Calculated properties

C14H16Cl2N2O6 [P-1], -1.2% biaxial strain in the (100) plane; DD-r²SCANH; calculated electronic band gap: 4.09 eV